Relaxed structures from a DFT study of interstitial O next to interstitial O in ZrO2 (P21/c); at a 3-fold site of O

They can include metastable forms, forms that only their symmetry keeps from distorting, and reference structures, such as a clean host or a free molecule. Many lattices were held, and may come from another functional. Learned potentials proposed many of the starting structures, and made any amorphous part.

A supercell with the defect (50 O and 24 Zr atoms, charge +1, net moment 1 μB), relaxed in r2SCAN:
74
Lattice="-6.0151 5.2249 5.2704 -6.0151 -5.2249 5.2704 3.43 0 10.5114" pbc="T T T"
O -3.473 0.915 3.393
Zr -1.792 -0.2 3.74
Zr -4.682 -2.837 4.148
Zr -4.674 2.377 4.178
O -2.989 -1.709 4.483
O -1.066 1.251 5.126
O -5.781 -1.251 5.403
O -0.686 -1.319 5.405
O -5.762 3.946 5.398
O -3.933 -3.515 6.048
O -3.865 1.644 5.967
Zr -2.266 -2.373 6.404
Zr -2.187 2.813 6.36
Zr -5.136 0.222 6.795
Zr 0.079 0.205 6.781
O -3.426 -0.842 7.139
O -6.676 -3.922 7.774
O -6.708 1.327 7.797
O -1.479 1.334 7.756
O -6.267 -1.403 7.994
O -1.091 -1.331 8.028
O -6.235 3.879 8.048
O -4.078 1.533 8.48
O -4.256 -4.206 8.562
O -9.514 0.887 8.689
O 0.823 0.875 8.689
Zr -7.814 -0.255 8.993
Zr -2.616 -0.224 9.029
Zr 2.549 -0.219 9.012
O -4.739 0.359 9.08
Zr -5.539 -2.815 9.422
Zr -5.773 2.371 9.481
O -3.736 -1.834 9.704
O -8.988 -1.714 9.756
O -4.012 3.654 9.765
O -4.219 4.902 10.344
O -2.006 1.292 10.405
O -7.219 1.241 10.45
O -6.631 -1.279 10.632
O -1.468 -1.237 10.63
O 0.353 1.723 11.294
O -4.795 1.777 11.3
O -4.813 -3.422 11.387
Zr -3.048 -2.397 11.627
Zr -3.017 2.776 11.71
Zr -5.934 0.215 12.03
Zr -0.807 0.212 12.039
Zr -11.133 0.206 12.052
O -4.207 -0.835 12.316
O -9.422 -0.952 12.424
O 0.888 -0.895 12.353
O -4.317 4.183 12.497
O -2.409 -3.909 13.013
O -2.392 1.336 13.05
O -7.521 1.351 13.04
O -7.033 -1.327 13.264
O -1.916 -1.348 13.273
O -1.908 3.876 13.266
O -5.198 0.9 13.945
Zr -8.534 -0.098 14.201
Zr -3.493 -0.224 14.268
Zr -6.396 -2.841 14.661
Zr -6.363 2.426 14.688
O -4.682 -1.731 14.964
O -4.674 3.525 15.033
O -2.827 -3.948 15.662
O -7.907 1.312 15.666
O -2.83 1.275 15.676
O -7.592 -1.275 15.878
O -5.62 1.72 16.595
Zr -3.927 -2.415 16.882
Zr -3.926 2.836 16.9
Zr -6.837 0.218 17.296
O -5.145 -0.913 17.6

A supercell with the defect (50 O and 24 Zr atoms, charge +1, net moment 1 μB), relaxed in HSE06:
74
Lattice="-6.0151 5.2249 5.2704 -6.0151 -5.2249 5.2704 3.43 0 10.5114" pbc="T T T"
O -3.462 0.931 3.379
Zr -1.795 -0.202 3.738
Zr -4.677 -2.837 4.15
Zr -4.668 2.375 4.187
O -2.997 -1.691 4.502
O -1.056 1.249 5.121
O -5.794 -1.25 5.412
O -0.688 -1.322 5.407
O -5.776 3.948 5.406
O -3.922 -3.523 6.031
O -3.858 1.635 5.961
Zr -2.267 -2.368 6.399
Zr -2.189 2.818 6.361
Zr -5.129 0.22 6.797
Zr 0.083 0.214 6.785
O -3.429 -0.852 7.152
O -6.669 -3.926 7.765
O -6.699 1.323 7.791
O -1.47 1.339 7.755
O -6.281 -1.406 8.002
O -1.098 -1.332 8.034
O -6.251 3.873 8.052
O -4.087 1.525 8.479
O -4.261 -4.208 8.559
O -9.503 0.904 8.671
O 0.83 0.892 8.673
Zr -7.82 -0.259 8.992
Zr -2.616 -0.231 9.031
Zr 2.541 -0.22 9.008
O -4.731 0.368 9.059
Zr -5.534 -2.82 9.421
Zr -5.776 2.363 9.477
O -3.744 -1.822 9.721
O -8.999 -1.699 9.777
O -4.025 3.672 9.762
O -4.223 4.88 10.323
O -7.208 1.24 10.445
O -1.995 1.291 10.404
O -6.641 -1.281 10.639
O -1.478 -1.239 10.639
O 0.364 1.704 11.276
O -4.786 1.771 11.282
O -4.807 -3.432 11.372
Zr -3.053 -2.396 11.627
Zr -3.018 2.772 11.723
Zr -5.928 0.216 12.031
Zr -0.801 0.211 12.043
Zr -11.126 0.214 12.052
O -4.218 -0.849 12.334
O -9.422 -0.952 12.432
O 0.873 -0.917 12.374
O -4.307 4.194 12.489
O -2.394 -3.908 13.007
O -7.512 1.35 13.035
O -2.38 1.334 13.047
O -7.041 -1.321 13.27
O -1.93 -1.347 13.284
O -1.919 3.873 13.278
O -5.186 0.919 13.923
Zr -8.531 -0.086 14.188
Zr -3.497 -0.225 14.269
Zr -6.396 -2.841 14.666
Zr -6.355 2.425 14.692
O -4.696 -1.711 14.986
O -4.684 3.541 15.049
O -2.815 -3.945 15.653
O -7.898 1.311 15.659
O -2.817 1.275 15.673
O -7.612 -1.276 15.885
O -5.607 1.698 16.573
Zr -3.931 -2.413 16.883
Zr -3.928 2.837 16.899
Zr -6.834 0.218 17.299
O -5.161 -0.934 17.623

A supercell with the defect (50 O and 24 Zr atoms, charge +1, net moment 1 μB), relaxed in PBEsol:
74
Lattice="-6.0151 5.2249 5.2704 -6.0151 -5.2249 5.2704 3.43 0 10.5114" pbc="T T T"
O -3.468 0.918 3.391
Zr -1.789 -0.208 3.738
Zr -4.685 -2.842 4.149
Zr -4.675 2.371 4.179
O -2.992 -1.707 4.488
O -1.063 1.249 5.125
O -0.685 -1.32 5.401
O -5.785 -1.249 5.404
O -5.767 3.949 5.397
O -3.93 -3.515 6.047
O -3.863 1.648 5.967
Zr -2.264 -2.365 6.403
Zr -2.186 2.821 6.361
Zr -5.137 0.23 6.799
Zr 0.085 0.211 6.776
O -3.429 -0.843 7.14
O -6.674 -3.921 7.774
O -6.709 1.327 7.796
O -1.476 1.334 7.754
O -6.272 -1.404 7.997
O -1.093 -1.333 8.026
O -6.238 3.876 8.044
O -4.081 1.525 8.475
O -4.254 -4.2 8.559
O -9.51 0.892 8.686
O 0.831 0.882 8.678
Zr -7.813 -0.262 8.994
Zr -2.612 -0.228 9.026
Zr 2.553 -0.225 9.012
O -4.739 0.355 9.066
Zr -5.541 -2.82 9.424
Zr -5.775 2.363 9.482
O -3.741 -1.828 9.71
O -8.994 -1.71 9.762
O -4.013 3.645 9.767
O -4.21 4.897 10.347
O -2.001 1.292 10.403
O -7.219 1.237 10.454
O -6.634 -1.28 10.635
O -1.47 -1.235 10.63
O 0.359 1.718 11.287
O -4.787 1.767 11.29
O -4.804 -3.427 11.378
Zr -3.043 -2.388 11.628
Zr -3.011 2.782 11.708
Zr -5.939 0.222 12.034
Zr -0.806 0.219 12.04
Zr -11.138 0.214 12.052
O -4.217 -0.844 12.326
O -9.427 -0.95 12.428
O 0.883 -0.9 12.358
O -4.324 4.172 12.504
O -2.405 -3.906 13.014
O -2.388 1.336 13.047
O -7.521 1.352 13.043
O -7.038 -1.329 13.267
O -1.918 -1.347 13.274
O -1.911 3.877 13.267
O -5.192 0.907 13.938
Zr -8.54 -0.102 14.206
Zr -3.492 -0.23 14.267
Zr -6.397 -2.848 14.658
Zr -6.366 2.419 14.688
O -4.688 -1.725 14.971
O -4.681 3.532 15.036
O -2.824 -3.948 15.662
O -7.905 1.314 15.669
O -2.827 1.276 15.675
O -7.592 -1.274 15.882
O -5.614 1.715 16.588
Zr -3.926 -2.406 16.881
Zr -3.924 2.842 16.899
Zr -6.839 0.225 17.297
O -5.152 -0.918 17.608

A supercell with the defect (50 O and 24 Zr atoms, charge +1, net moment 1 μB), relaxed in RPBE:
74
Lattice="-6.0151 5.2249 5.2704 -6.0151 -5.2249 5.2704 3.43 0 10.5114" pbc="T T T"
O -3.49 0.89 3.413
Zr -1.792 -0.203 3.74
Zr -4.688 -2.84 4.144
Zr -4.68 2.373 4.176
O -2.976 -1.733 4.455
O -1.073 1.249 5.128
O -5.767 -1.25 5.397
O -0.686 -1.312 5.406
O -5.747 3.946 5.392
O -3.87 1.653 5.975
O -3.943 -3.503 6.058
Zr -2.267 -2.371 6.405
Zr -2.183 2.814 6.355
Zr -5.141 0.227 6.798
Zr 0.078 0.208 6.785
O -3.424 -0.835 7.125
O -6.686 -3.919 7.781
O -6.72 1.33 7.803
O -1.488 1.333 7.758
O -6.257 -1.407 7.99
O -1.084 -1.333 8.025
O -6.224 3.879 8.045
O -4.08 1.532 8.483
O -4.25 -4.197 8.556
O -9.532 0.863 8.711
O 0.808 0.853 8.719
Zr -7.813 -0.255 8.992
Zr -2.613 -0.228 9.029
Zr 2.554 -0.223 9.017
O -4.742 0.354 9.104
Zr -5.543 -2.818 9.421
Zr -5.779 2.372 9.488
O -3.727 -1.849 9.691
O -8.974 -1.738 9.726
O -4.002 3.646 9.754
O -2.018 1.291 10.407
O -4.207 4.909 10.35
O -7.233 1.237 10.455
O -6.623 -1.276 10.629
O -1.455 -1.234 10.624
O -4.807 1.793 11.323
O 0.334 1.755 11.322
O -4.825 -3.405 11.412
Zr -3.044 -2.395 11.627
Zr -3.012 2.784 11.708
Zr -11.138 0.209 12.05
Zr -5.934 0.216 12.03
Zr -0.811 0.218 12.036
O 0.907 -0.864 12.323
O -4.193 -0.817 12.297
O -9.416 -0.942 12.402
O -4.325 4.176 12.507
O -2.425 -3.91 13.016
O -7.524 1.356 13.039
O -2.406 1.339 13.054
O -1.903 -1.351 13.265
O -7.025 -1.333 13.259
O -1.896 3.876 13.258
O -5.214 0.873 13.973
Zr -8.531 -0.102 14.198
Zr -3.49 -0.229 14.268
Zr -6.397 -2.842 14.661
Zr -6.363 2.424 14.687
O -4.663 -1.758 14.938
O -4.657 3.5 15.016
O -2.84 -3.951 15.67
O -7.911 1.311 15.668
O -2.843 1.271 15.683
O -7.574 -1.274 15.872
O -5.638 1.75 16.626
Zr -3.923 -2.411 16.882
Zr -3.924 2.84 16.904
Zr -6.838 0.22 17.292
O -5.125 -0.883 17.569
